DFT results

Eu2AtBr3 (P63mc) / r2SCAN+rVV10 / main component V_zz of the EFG tensor at At 9.29 ×10²¹ V/m² / electric field gradient asymmetry η at the astatine nucleus 0.00
potassium thioantimonate (I-43m) / r2SCAN+rVV10 / main component V_zz of the EFG tensor at K -2.80 ×10²¹ V/m² / electric field gradient asymmetry η at the potassium nucleus 0.00 / modulus of the potassium nuclear quadrupole coupling e²Qq/h 4.09 MHz / frequency of the uppermost K NQR line 2.04 MHz / main component V_zz of the EFG tensor at Sb 0.00 ×10²¹ V/m² / main component V_zz of the EFG tensor at S 20.2 ×10²¹ V/m²
BaRhBN (P4/nmm) / r2SCAN meta-GGA / main component V_zz of the EFG tensor at Ba 9.78 ×10²¹ V/m² / electric field gradient asymmetry η at the barium nucleus 0.00 / modulus of the barium nuclear quadrupole coupling e²Qq/h 55.8 MHz / frequency of the uppermost Ba NQR line 27.9 MHz / main component V_zz of the EFG tensor at Rh -1.01 ×10²¹ V/m² / electric field gradient asymmetry η at the rhodium nucleus 0.00
V6Mn5Ni (Immm) / r2SCAN meta-GGA / main component V_zz of the EFG tensor at Ni 0.23 ×10²¹ V/m² / electric field gradient asymmetry η at the nickel nucleus 0.48 / modulus of the nickel nuclear quadrupole coupling e²Qq/h 0.905 MHz / frequency of the uppermost Ni NQR line 0.470 MHz